Computed values

SnGaIr2Sr [Cmme] | N12 | average DOS within approximately ±0.4 eV of the Fermi level: 0.444 states/eV per atom
C15 Co2Ta | mBEEF | average DOS within approximately ±0.4 eV of the Fermi level: 0.933 states/eV per atom | spin polarisation of the electronic states near the Fermi level: 22.08 % | largest on-site spin moment: 1.360 Bohr magnetons
AgCr2Se4 [I4_1/amd] | r2SCAN | average DOS within approximately ±0.4 eV of the Fermi level: 0.345 states/eV per atom | spin polarisation of the electronic states near the Fermi level: 42.19 % | largest on-site spin moment: 3.122 Bohr magnetons
Ba4N2F [R-3m], C substituting for N (C(N)), substitution level 1/8 | HSE06 | average DOS within approximately ±0.4 eV of the Fermi level: 0.140 states/eV per atom
Ni2MgSbO6 [R3], Cd substituting for Ni (Cd(Ni)) (site 2 of 2), substitution level 1/8 | PBEsol | average DOS within approximately ±0.4 eV of the Fermi level: 0.268 states/eV per atom | spin polarisation of the electronic states near the Fermi level: 55.28 % | net spin magnetization integrated over the cell: 9.998 Bohr magnetons | largest on-site spin moment: 1.273 Bohr magnetons
Mo5W11 [Pm], neutral W vacancy (V(W)) (site 3 of 8), 32-atom simulation cell | r2SCAN+D3(BJ)-ATM | average DOS within approximately ±0.4 eV of the Fermi level: 0.472 states/eV per atom
BiPt2Y2 [P4/mbm], Lu substituting for Y (Lu(Y)), substitution level 1/12 | optB88-vdW (remark: doubtful) | average DOS within approximately ±0.4 eV of the Fermi level: 0.423 states/eV per atom
TaMoSe3Te [Pmm2] | r2SCAN (remark: doubtful: the cell's symmetry or starting geometry may have kept it from a lower structure) | average DOS within approximately ±0.4 eV of the Fermi level: 0.567 states/eV per atom
Zn6AuIr5 [Immm], neutral Au-on-Ir antisite (Au(Ir)) (site 3 of 3), 24-atom simulation cell | LDA | average DOS within approximately ±0.4 eV of the Fermi level: 0.376 states/eV per atom
Si3C [P-1], P substituting for Si (P(Si)) (site 5 of 6), substitution level 1/24 | HSE06 | average DOS within approximately ±0.4 eV of the Fermi level: 0.096 states/eV per atom
SnInMg14 [P4/mmm] | LDA | average DOS within approximately ±0.4 eV of the Fermi level: 0.410 states/eV per atom
Mo [Im-3m] | r2SCAN | average DOS within approximately ±0.4 eV of the Fermi level: 0.607 states/eV per atom
Ga3Zn8Sr3 [P-1], neutral Ga vacancy (V(Ga)) (5-fold site), 28-atom simulation cell | PBEsol | average DOS within approximately ±0.4 eV of the Fermi level: 0.409 states/eV per atom
CrTiZrN3 [I4mm], neutral N vacancy (next to 4 Cr, 1 Ti and 1 Zr), 30-atom cell | r2SCAN+rVV10 | average DOS within approximately ±0.4 eV of the Fermi level: 0.353 states/eV per atom | spin polarisation of the electronic states near the Fermi level: -18.54 % | net spin magnetization integrated over the cell: 11.79 Bohr magnetons | largest on-site spin moment: 2.580 Bohr magnetons
Sr3Zn3SiGe2 [R32] | r2SCAN+D3(BJ) | average DOS within approximately ±0.4 eV of the Fermi level: 0.302 states/eV per atom
TiHfTe4 [P2/m], Ta substituting for Hf (Ta(Hf)), substitution level 1/4 | HSEsol | average DOS within approximately ±0.4 eV of the Fermi level: 0.345 states/eV per atom
PtRhSr6 [P-31c], neutral Rh vacancy (V(Rh)), 32-atom simulation cell | optB88-vdW | average DOS within approximately ±0.4 eV of the Fermi level: 0.573 states/eV per atom
Cu3Au-type InNi3, As substituting for In (As(In)), substitution level 1/8 | r2SCAN | average DOS within approximately ±0.4 eV of the Fermi level: 0.734 states/eV per atom | spin polarisation of the electronic states near the Fermi level: -44.88 % | net spin magnetization integrated over the cell: 6.234 Bohr magnetons | largest on-site spin moment: 0.299 Bohr magnetons
Ag5Cu4 [P-3m1], neutral N interstitial, 36-atom cell | r2SCAN | average DOS within approximately ±0.4 eV of the Fermi level: 0.269 states/eV per atom
MoW2 [Cmmm], neutral Mo vacancy (V(Mo)), 24-atom simulation cell | r2SCAN-L | average DOS within approximately ±0.4 eV of the Fermi level: 0.551 states/eV per atom
Ga5AlN2As4 [Cm], Te substituting for As (site 4 of 4), 1 in 12 | r2SCAN | average DOS within approximately ±0.4 eV of the Fermi level: 0.102 states/eV per atom
Cu4Pt3 [R3], Zn substituting for Pt (Zn(Pt)), 16.7% Zn doping | r2SCAN+SOC | average DOS within approximately ±0.4 eV of the Fermi level: 0.414 states/eV per atom
UO2 [Fm-3m], neutral Cu interstitial, 24-atom cell | OFR2 (remark: doubtful) | average DOS within approximately ±0.4 eV of the Fermi level: 1.175 states/eV per atom | spin polarisation of the electronic states near the Fermi level: 85.43 %
Al5Cu2AgCo2 [Cm] | HSE06 (remark: doubtful: the average over energy may be far from the value at the Fermi level itself, and can even change the other way) | average DOS within approximately ±0.4 eV of the Fermi level: 0.245 states/eV per atom
YTaCo4B4 [P4/mmm] | HSE06 | average DOS within approximately ±0.4 eV of the Fermi level: 0.328 states/eV per atom
Sc4PSe2S [P2/m], Te substituting for S, 1 in 4 | TASK | average DOS within approximately ±0.4 eV of the Fermi level: 0.445 states/eV per atom
4H(a)-TaSe2, W substituting for Ta (W(Ta)) (site 2 of 3), substitution level 1/16 | mBEEF (remark: doubtful: the cells may differ in a second way, such as a distortion that only some of them made, so their differences needn't come from the stated change) | average DOS within approximately ±0.4 eV of the Fermi level: 0.598 states/eV per atom
Al2VTi3C2 [P-3m1], Ta substituting for Ti (Ta(Ti)) (site 3 of 3), 5.56% Ta doping | r2SCAN+SOC | average DOS within approximately ±0.4 eV of the Fermi level: 0.426 states/eV per atom
Ti6N2O [P-31m] | LDA+U | average DOS within approximately ±0.4 eV of the Fermi level: 0.689 states/eV per atom
Ba2CuZn3Sn4 [P-4m2], neutral He interstitial, 30-atom cell | GAM | average DOS within approximately ±0.4 eV of the Fermi level: 0.317 states/eV per atom
SnGePb5Si [P222] | r2SCAN | average DOS within approximately ±0.4 eV of the Fermi level: 0.212 states/eV per atom
BiCa2O4 [Fd-3m] | LDA | average DOS within approximately ±0.4 eV of the Fermi level: 0.341 states/eV per atom